First-principles data

GGA-PBEsol run on Co2GaGe (Fm-3m) finished: net moment = 0.29 μB per atom
r²SCAN run on Cr3Si-type Mo3Si, In_Mo, on 1 of 24 sublattice sites finished: density of states within about 0.4 eV of the Fermi level = 0.490 states/eV per atom